{"compound": "tetragonal Ag₂HgSiS₄", "space_group": "I4̄2m, No. 121", "method": "DFT (r2SCAN)", "compression modulus [GPa]": 63}